r2SCAN+rVV10 run on glassy InGaZnO4, reaction Zn-O + HBr → Zn-Br + H-O of one molecule with one Zn-O bond, final (product) state at a representative Zn–O bond (2.01 Å), attacked Zn environment 4 O, leaving O environment 2 Zn + 2 In at 107°, 118° and 127° to the bond (remark: a learned potential made the glass; other bonds change too; the molecule falls apart with no barrier) finished: Zn–O distance for the scissile bond (attacked to departing atom) = 2.87 Å, Zn–Br distance (attacked atom to the molecule's Br) = 2.86 Å, interatomic distance between the reacting molecule's Br and the migrating H = 2.12 Å, r(leaving O···transferred H) = 0.97 Å